First-principles data

When an O atom (bonded to 1 Ga and 2 Zn; 2.14 Å from the defect) at an O vacancy with one H 4.0 Å away (charge -1; as H on metal; the missing O was bonded to 1 Ga and 2 Zn; the metals nearest to the vacant site are Zn at 1.4 Å, Zn at 1.7 Å, Ga at 2.1 Å, Ga at 3.1 Å and Zn at 3.2 Å) in amorphous Ga-Zn-O with Ga:Zn = 1:2 is calculated with LAK on r²SCAN geometries (remark: such values missed their lab check; a learned potential made the glass; metals trap two of the electrons, and in HSE06 such forms are almost never as stable as charge +1), the NQCC C_Q for ¹⁷O is 5.00 MHz.

We ran RPBE on r²SCAN geometries on In diffusion by exchange with a vacancy in HfC (Fm-3m, no. 225) (on the C sublattice, in a pair with one C vacancy) (remark: not checked against measurements) and found that its binding energy of the solute–vacancy pair (positive values mean binding) is 0.10 eV.

When a B-on-N antisite defect adjacent to N-site C in h-BN (at the measured lattice, charge -1, atom: N with 3 B at 1.40 to 1.45 Å, 2.6 Å from the defect) is calculated with r²SCAN ΔSCF (remark: such values missed their lab check), the N 1s XPS chemical shift relative to the defect-free host is -1.64 eV, the initial-state contribution to the N 1s core-level shift relative to the perfect crystal is -1.57 eV and the ΔE_B(N 1s) due to final-state effects (vs. the pristine host) is -0.07 eV.

We ran ωB97X-D3(BJ) on Sn(C2H5)Cl + Zn(C2H5)2 → Sn(C2H5)2 + Zn(C2H5)Cl (gas-phase ligand exchange) and found that its Δ_rS(298 K, 1 bar) is -16.4 J/(mol K) and its zero-point energy correction to the reaction enthalpy is -0.6 kJ mol⁻¹.